formula; space group; system; measured; theory; remark; result
orthorhombic SnGeO4; Pmma; superlattice with 2/2 periodicity; -; PBEsol; -; "direction-averaged optical dielectric constant 4.197; orientationally averaged refractive index in the long-wavelength limit 2.049"
orthorhombic KAgBr2; Pmmn; superlattice with 2/2 periodicity; -; PBEsol; -; "direction-averaged optical dielectric constant 3.860; orientationally averaged refractive index in the long-wavelength limit 1.965"
RbHTe; P21/m; -; -; r2SCAN+D3(BJ)-ATM; -; "direction-averaged optical dielectric constant 3.241; orientationally averaged refractive index in the long-wavelength limit 1.800"
rock salt potassium bromide; -; -; electronic permittivity 2.33 (NaCl type), refractive index 1.53 (infrared window); PBEsol; -; "direction-averaged optical dielectric constant 2.615; orientationally averaged refractive index in the long-wavelength limit 1.617; birefringence (ne − no) 0.000"
CsAlAsH; P3m1; -; -; HLE16; -; "direction-averaged optical dielectric constant 5.158; orientationally averaged refractive index in the long-wavelength limit 2.271; birefringence (ne − no) -0.414"
MgAs2; I4122; -; -; PBEsol; doubtful; "direction-averaged optical dielectric constant 11.97; orientationally averaged refractive index in the long-wavelength limit 3.459"
orthorhombic AgC2N3 (silver dicyanamide); Cmcm; -; -; EV93; -; "direction-averaged optical dielectric constant 3.316; orientationally averaged refractive index in the long-wavelength limit 1.821"
trigonal Ag2AlGaS4; P3m1; superlattice with 1/1 periodicity; -; PBEsol; doubtful; "direction-averaged optical dielectric constant 9.375; orientationally averaged refractive index in the long-wavelength limit 3.062"
monoclinic CsRbH2Te2; P21/m; superlattice with 2/2 periodicity; -; r2SCAN+D3(BJ)-ATM; -; "direction-averaged optical dielectric constant 3.203; orientationally averaged refractive index in the long-wavelength limit 1.790"
monoclinic CsKCAs2; Cm; superlattice with 1/1 periodicity; -; r2SCAN+D3(BJ); -; "direction-averaged optical dielectric constant 4.052; orientationally averaged refractive index in the long-wavelength limit 2.013"
monoclinic Cu2C2N2SeS; Pm; superlattice with 1/1 periodicity; -; PBEsol; -; "direction-averaged optical dielectric constant 5.063; orientationally averaged refractive index in the long-wavelength limit 2.250"
orthorhombic SnGeSe4; P2221; superlattice with 2/2 periodicity; -; PBEsol; doubtful; "direction-averaged optical dielectric constant 8.235; orientationally averaged refractive index in the long-wavelength limit 2.870"